Calculated properties

Calculations on gaseous Fe(CO)3(PF3) (name: tricarbonyl(trifluorophosphine)iron) with ωB97M-V//ωB97X-D3(BJ) (remark: not checked against measurements; the double hybrid and the other functionals disagree; a ground state's spin is unsure) yield a VEA of 1.53 eV.